GaAl2Zn6V3 [C2/m], pressurized to 6 GPa | r2SCAN meta-GGA (remark: without LO-TO splitting) | highest-frequency Γ mode without LO–TO splitting: 380 cm-1
InWO4 [Cmmm], +2% isotropic strain within the (001) plane | PET-MAD-S 1.6 (machine-learned potential) | volume: 12.2 A^3/atom
Sc4ZnMgO8 [R3m] | HSE06+BSE | binding energy E_bind of the lowest momentum-direct exciton: 0.658 eV | lowest optically allowed excitonic transition energy: 5.104 eV | index of refraction at 589 nm (excitons included): 1.993
NaLiAg2HfS4 [P-42m], +2% biaxial strain in the (001) plane | r2SCAN meta-GGA | out-of-plane strain ε⊥ for the (001) orientation: -1.115 %
InTlAl3Sb5 [Imm2] | DFT-LDA | hole effective mass mh* harmonically averaged over directions: 0.072 m_e
Al5NiY [P4/mmm] | DFT (PBEsol) | c33: 213.1 GPa | c44: 57.42 GPa | Poisson's ratio (Hill): 0.206 | polycrystalline P-wave velocity: 6.955 km s⁻¹ | transverse sound velocity vt of the polycrystalline aggregate: 4.233 km s⁻¹ | θD from elastic constants: 541.8 K
YAg2CsCl6 [R-3] | r2SCAN+SOC | volume: 33.5 A^3/atom
TeSe3O8 [Ama2], -3% uniaxial deformation along [010], cell otherwise fixed | DFT-LDA | calculated minimum direct energy gap: 3.251 eV
Al2GaB2Sb5 [Imm2] | PET-OMAD-S (machine-learned potential) | B0: 65 GPa
K2TaNbO6 [R3m] | DFT-LDA | volume: 12.3 A^3/atom
Au2LaSrSb2 [P-3m1] | PET-MAD-S 1.6 (machine-learned potential) (remark: without LO-TO splitting) | highest-frequency Γ mode without LO–TO splitting: 147 cm-1
Cd2ICl5 [C2] | DFT (PBEsol) | electron band mass: 1.11 m_e